{"formula": "GaAl2B2N5", "sg": "Imm2", "xc": "PBEsol", "electron effective mass [m₀]": 0.42}